Simulation summary

[PBEsol] Al-site P at the coincidence interface of IrAl(110) on O-terminated α-quartz SiO2(0001), A = 1.27 nm² per solute, coincidence lattice of 10:6 surface meshes, azimuthal rotation 0°, SiO2 strained by 1.4% and -0.6% (remark: not checked against measurements; an idealized interface, with no sites tried inside the SiO2; the partner has distorted): segregation energy from a substitutional site in bulk IrAl (negative if bound) (most stable site) = -2.53 eV
[PBEsol] silver atom replacing iridium at the Σ3 [1-10](111) symmetric tilt grain boundary in IrAl of CsCl type, A = 0.62 nm² per solute (remark: not checked against measurements): segregation energy from a substitutional site in bulk IrAl (negative if bound) (most stable site) = -0.87 eV